Compound & Symmetry & Case & Functional & Remark & Result & measured \\
\hline
PtSc$_{6}$Te$_{2}$ & P-62m & - & PET-OMAD-S (machine-learned potential) & - & C$_{44}$ 57.49 GPa; Poisson's ratio ν$_{H}$ in the Hill approximation 0.285; longitudinal wave speed c$_{L}$ in a polycrystal 4.573 km/s; polycrystalline transverse sound velocity 2.506 km/s; Debye temperature from elastic constants 299.4 K & - \\
Pt$_{4}$ScLa$_{3}$ & P4/mmm & on the lattice of Ca3ScPt4 & r²SCAN & - & C$_{44}$ 29.06 GPa; Poisson's ratio ν$_{H}$ in the Hill approximation 0.420; longitudinal wave speed c$_{L}$ in a polycrystal 3.919 km/s; polycrystalline transverse sound velocity 1.456 km/s; Debye temperature from elastic constants 181.1 K & - \\
alpha-WB & I41/amd & - & PET-OMat-S (machine-learned potential) & - & C$_{44}$ 181.5 GPa; Poisson's ratio ν$_{H}$ in the Hill approximation 0.280; longitudinal wave speed c$_{L}$ in a polycrystal 6.063 km/s; polycrystalline transverse sound velocity 3.349 km/s; Debye temperature from elastic constants 507.3 K & Debye temperature = 391 K (calorimetric, low-temperature specific heat) \\
Au2AlFeO4 & R-3m & - & PET-OMat-S (machine-learned potential) & - & C$_{44}$ 41.55 GPa; Poisson's ratio ν$_{H}$ in the Hill approximation 0.271; longitudinal wave speed c$_{L}$ in a polycrystal 5.031 km/s; polycrystalline transverse sound velocity 2.818 km/s; Debye temperature from elastic constants 411.9 K & - \\
TiCdInCl$_{6}$ & P312 & - & PBEsol & - & C$_{44}$ 8.56 GPa; maximum site-projected spin moment 0.737 μB; Poisson's ratio ν$_{H}$ in the Hill approximation 0.340; longitudinal wave speed c$_{L}$ in a polycrystal 3.003 km/s; polycrystalline transverse sound velocity 1.478 km/s; Debye temperature from elastic constants 164.2 K & - \\
Ga$_{2}$CuRh$_{4}$Fe & P4/mmm & - & PET-OMat-S (machine-learned potential) & - & C$_{44}$ 105.5 GPa; Poisson's ratio ν$_{H}$ in the Hill approximation 0.324; longitudinal wave speed c$_{L}$ in a polycrystal 5.314 km/s; polycrystalline transverse sound velocity 2.709 km/s; Debye temperature from elastic constants 378.9 K & - \\
HgCdSeTe & P3m1 & - & Stillinger-Weber (force field) & - & C$_{44}$ 17.94 GPa; Poisson's ratio ν$_{H}$ in the Hill approximation 0.315; longitudinal wave speed c$_{L}$ in a polycrystal 3.233 km/s; polycrystalline transverse sound velocity 1.680 km/s; Debye temperature from elastic constants 178.5 K & - \\
Pt$_{2}$Sc$_{3}$Mg & P4/mmm & - & SevenNet-0 (machine-learned potential) & doubtful: it relaxed to a cell whose proportions differ from the given one's by over 8% & C$_{44}$ 24.01 GPa; Poisson's ratio ν$_{H}$ in the Hill approximation 0.394; longitudinal wave speed c$_{L}$ in a polycrystal 3.542 km/s; polycrystalline transverse sound velocity 1.483 km/s; Debye temperature from elastic constants 183.9 K & - \\
Al$_{4}$Ni$_{3}$Ru & P4/mmm & - & MACE-MPA-0 (machine-learned potential) & - & C$_{44}$ 117.3 GPa; Poisson's ratio ν$_{H}$ in the Hill approximation 0.300; longitudinal wave speed c$_{L}$ in a polycrystal 6.690 km/s; polycrystalline transverse sound velocity 3.576 km/s; Debye temperature from elastic constants 513.5 K & - \\
Pt$_{2}$Co$_{3}$Fe$_{3}$ & P4mm & - & MACE-MPA-0 (machine-learned potential) & - & C$_{44}$ 107.5 GPa; Poisson's ratio ν$_{H}$ in the Hill approximation 0.348; longitudinal wave speed c$_{L}$ in a polycrystal 4.903 km/s; polycrystalline transverse sound velocity 2.369 km/s; Debye temperature from elastic constants 339.8 K & - \\
Al$_{3}$Co$_{2}$Mo & P4/mmm & - & SevenNet-0 (machine-learned potential) & doubtful: it relaxed to a cell whose proportions differ from the given one's by over 8% & C$_{44}$ 84.07 GPa; Poisson's ratio ν$_{H}$ in the Hill approximation 0.375; longitudinal wave speed c$_{L}$ in a polycrystal 6.493 km/s; polycrystalline transverse sound velocity 2.908 km/s; Debye temperature from elastic constants 415.6 K & - \\
AlAgMg$_{2}$Te$_{4}$ & I-42m & - & MACE-MPA-0 (machine-learned potential) & - & C$_{44}$ 18.79 GPa; Poisson's ratio ν$_{H}$ in the Hill approximation 0.348; longitudinal wave speed c$_{L}$ in a polycrystal 3.507 km/s; polycrystalline transverse sound velocity 1.694 km/s; Debye temperature from elastic constants 176.7 K & - \\
GaIn$_{5}$P$_{3}$Sb$_{3}$ & P3m1 & - & PBEsol & - & C$_{44}$ 22.13 GPa; Poisson's ratio ν$_{H}$ in the Hill approximation 0.297; theoretical Vickers hardness (H$_{v}$, empirical model) 3.773 GPa; longitudinal wave speed c$_{L}$ in a polycrystal 4.047 km/s; polycrystalline transverse sound velocity 2.174 km/s; Debye temperature from elastic constants 235.7 K & - \\
AgRhFe & P4/nmm & - & MACE-MPA-0 (machine-learned potential) & not the ground state & C$_{44}$ 62.14 GPa; Poisson's ratio ν$_{H}$ in the Hill approximation 0.330; longitudinal wave speed c$_{L}$ in a polycrystal 4.433 km/s; polycrystalline transverse sound velocity 2.235 km/s; Debye temperature from elastic constants 303.0 K & - \\
Pt9AuSn2 & P4/mmm & - & PET-OMat-S (machine-learned potential) & - & C$_{44}$ 54.13 GPa; Poisson's ratio ν$_{H}$ in the Hill approximation 0.405; longitudinal wave speed c$_{L}$ in a polycrystal 3.684 km/s; polycrystalline transverse sound velocity 1.474 km/s; Debye temperature from elastic constants 195.2 K & - \\
CuV & P4/mmm & - & HSE06 & - & C$_{44}$ 95.95 GPa & - \\